First-principles data

r2SCAN run on trigonal Hg3Zn5S3Se5 (space group P3m1, trigonal), neutral S vacancy (site 3 of 3), supercell size: 48 atoms, reference: pure elements finished: ΔEf = 1.77 eV
SevenNet-0 (machine-learned potential) run on tetragonal K2UO4 (potassium uranium oxide) (space group I4/mmm, tetragonal), neutral K vacancy, supercell size: 35 atoms, reference: pure elements finished: ΔEf = 2.92 eV
PET-MAD-S 1.6 (machine-learned potential) run on rhombohedral intermetallic Mg4AuZn3(10-10) surface (space group R-3m, rhombohedral), 4.0 Å thick film finished: specific surface energy = 0.98 J m-2
HSE06 run on orthorhombic Ti2VO6 (titanium vanadium oxide) (space group Pnnm, orthorhombic), (100) slab, 4.7 Å thick film finished: total magnetic moment per atom = 0.11 Bohr magnetons per atom
HSEsol run on tetragonal intermetallic Ca2AgIn8 (space group P4/mmm, tetragonal), Ge at the In position (site 2 of 3), sublattice concentration 1/32 finished: near-Fermi-level density of states (DOS, window half-width ≈ 0.4 eV) = 0.358 states/eV per atom
SOGGA11 run on monoclinic ZrTiSn2S8 (zirconium titanium tin sulfide) (space group P2/m, monoclinic), Te at the S position (next to 2 Sn and 1 Zr), sublattice concentration 1/16 finished: near-Fermi-level density of states (DOS, window half-width ≈ 0.4 eV) = 0.186 states/eV per atom
HSE06 run on orthorhombic K2Au2ZrS4 (potassium gold zirconium sulfide) (space group C222, orthorhombic) finished: computed VBM–CBM gap = 2.03 eV
vdW-DF3-opt1 run on zincblende MgSe finished: effective mass of electrons = 0.19 mₑ
HSE06 run on tetragonal intermetallic CoNi5 (space group P4/mmm, tetragonal) (remark: doubtful: the run may have ended in a false, metastable or unconverged electronic or spin state) finished: total magnetic moment per atom = 0.97 Bohr magnetons per atom
r2SCAN+D3(BJ)-ATM run on monoclinic intermetallic CaAu8Al4 (space group C2/m, monoclinic), Si at the Al position, sublattice concentration 1/8 finished: near-Fermi-level density of states (DOS, window half-width ≈ 0.4 eV) = 0.292 states/eV per atom
r2SCAN+D3(BJ)-ATM run on monoclinic La2ScTiO6 (lanthanum scandium titanium oxide) (space group P21/c, monoclinic), (010) slab, 11.3 Å thick film finished: total magnetic moment per atom = 0.10 Bohr magnetons per atom
PBEsol run on HgPb2Br4 (space group C2/m) finished: lowest optical phonon frequency at Γ (imaginary shown as negative) = 16.63 cm⁻¹
HSE06 run on TiTaGe (space group I4/mmm), Zr substituting for Ta, 1 in 10 finished: near-Fermi-level density of states (DOS, window half-width ≈ 0.4 eV) = 0.463 states/eV per atom
HSE12s run on orthorhombic intermetallic Ta2Rh3(010) surface (space group Fdd2, orthorhombic), 6.6 Å thick film finished: near-Fermi-level density of states (DOS, window half-width ≈ 0.2 eV) = 0.659 states/eV per atom
OFR2 run on Ta2Co2Al (space group P4/mbm) finished: near-Fermi-level density of states (DOS, window half-width ≈ 0.2 eV) = 0.606 states/eV per atom
N12 run on 2H-NbSe2, Al at the Nb position, sublattice concentration 1/8 (remark: doubtful: it includes the strain energy of another functional's geometry) finished: substitution energy E_sub = 2.60 eV
PET-OMat-S (machine-learned potential) run on tetragonal SrGaAlSe4 (strontium gallium aluminum selenide) (space group P4/nbm, tetragonal), (100) slab, 3.8 Å thick film finished: specific surface energy = 0.20 J m-2
PBEsol run on L12 NbRu3, Sc at the Ru position, sublattice concentration 1/24 finished: near-Fermi-level density of states (DOS, window half-width ≈ 0.4 eV) = 1.091 states/eV per atom
PBEsol run on Y5Si3 (space group P63/mcm), Cu substituting for Si, 1 in 12 finished: substitution energy E_sub = 2.14 eV
PBEsol run on tetragonal intermetallic CoIn5 (space group I4/mcm, tetragonal), Ni at the Co position, sublattice concentration 1/4 finished: near-Fermi-level density of states (DOS, window half-width ≈ 0.4 eV) = 0.490 states/eV per atom
MACE-MPA-0 (machine-learned potential) run on tetragonal HfNiSi2 (hafnium nickel silicide) (space group P4/nmm, tetragonal), Pt at the Ni position, sublattice concentration 1/8 finished: substitution energy E_sub = -0.11 eV
r2SCAN run on HfRh3Ge2 (space group P63/mmc) finished: near-Fermi-level density of states (DOS, window half-width ≈ 0.4 eV) = 0.304 states/eV per atom
r2SCAN run on monoclinic Cs2RbCr3Se6 (cesium rubidium chromium selenide) (space group Cm, monoclinic) (remark: doubtful: two programs disagree under PBEsol) finished: harmonic mean of the directional hole effective masses = 0.996 mₑ
PBEsol run on monoclinic Ru2Si (ruthenium silicide) (space group C2/m, monoclinic) finished: near-Fermi-level density of states (DOS, window half-width ≈ 0.2 eV) = 0.660 states/eV per atom
HSE06 run on α-NiMoO4 (space group C2/m, monoclinic), N at the O position (site 3 of 5), dopant: N, 6.25% (remark: doubtful) finished: computed largest eigenvalue gap in the neighborhood of the Fermi level = 1.611 eV; vs experiment: undoped NiMoO4 (C2/m): band gap 2.2 eV
PBEsol run on Cu2GeSe2Te (space group Imm2), (100) surface, 6.1 Å film finished: specific surface energy = 0.38 J m-2
r2SCAN run on cubic intermetallic Ti2WNi (space group Fm-3m, cubic), Hf at the Ti position, sublattice concentration 1/16 finished: cell length a = 6.170 angstrom, avg. dopant–NN distance (8 neighbors) = 2.713 angstrom, volume change per atom = 1.143 %
HSE06 run on orthorhombic intermetallic VAu6Cu (space group Pmmm, orthorhombic), Zn at the Cu position, sublattice concentration 1/4 finished: near-Fermi-level density of states (DOS, window half-width ≈ 0.4 eV) = 0.319 states/eV per atom, total magnetic moment per cell = 0.000 μB, largest local magnetic moment (spin contribution) = 2.623 μB
r2SCAN run on orthorhombic Cd3Zn2S3Se2(100) surface (space group Imm2, orthorhombic), 6.0 Å thick film finished: computed VBM–CBM gap = 1.87 eV
PBEsol run on YCrPt6 (space group P4/mmm), neutral Y-on-Pt antisite (next to 8 Pt and 4 Y), 32-atom cell finished: near-Fermi-level density of states (DOS, window half-width ≈ 0.4 eV) = 0.846 states/eV per atom, spin polarization near the Fermi level = 49.76 %, total magnetic moment per cell = 9.961 μB, largest local magnetic moment (spin contribution) = 2.679 μB
HSE06 run on trigonal RbTlZn2Sb2 (rubidium thallium zinc antimonide) (space group P-3m1, trigonal), (11-20) slab, 4.5 Å thick film finished: EA = 2.80 eV
HSE06 run on Sc2TaNbGe2 (scandium tantalum niobium germanide), slab model of the (001) surface, thickness ≈ 15 Å finished: computed VBM–CBM gap = 0.00 eV